Computed values

rev-vdW-DF2 run on bilayer of GaSe-type GaInTe2 (Te-In-Ga-Te from the bottom) on GaSe-type GaInTe2 (Te-Ga-In-Te from the bottom) midway between AbbA BccB and AbbA CaaC stacking, stacking sequence read from the bottom up, capital letters denote anions (remark: not checked against measurements; sensitive to the choice of valence shells) finished: total energy minus that of the AbbA BccB stacking sequence = 21.32 meV per unit cell, interlayer gap Δz between the interfacial atomic planes = 3.448 Å
optB86b-vdW run on bilayer of GaSe-type Ga2SSe (S-Ga-Ga-Se from the bottom) on GaS midway between AbbA BccB and AbbA CaaC stacking, stacking written from the bottom layer up, anion sites capitalized, lattice mismatch fully accommodated by strain (remark: not checked against measurements; sensitive to the choice of valence shells) finished: total energy minus that of the AbbA BccB stacking sequence = 14.72 meV per unit cell, interlayer gap Δz between the interfacial atomic planes = 3.228 Å
HSE06-D3(BJ) on r2SCAN+rVV10 geometries run on parallel bilayer of GaSe-type AlSe in AbbA AbbA stacking, stacking sequence read from the bottom up, capital letters denote anions (remark: not checked against measurements; sensitive to the layer spacing, which this method didn't relax) finished: total energy minus that of the AbbA BccB stacking sequence = 91.49 meV per unit cell